With HSE06 hybrid DFT, we obtain for B on Si's site next to S on O's site in alpha-quartz SiO2 (P3221) (charge +2, spin 1/2, about C1 symmetry, nucleus: S with 1 O at 1.58 Å and 1 Si at 2.36 Å, part of the defect and with the most spin) (remark: the isotropic part lacks core polarization) a ³³S hfcc a_iso of 34.0 MHz and an anisotropic ³³S hyperfine parameter b (A∥ = a + 2b) of 79.9 MHz.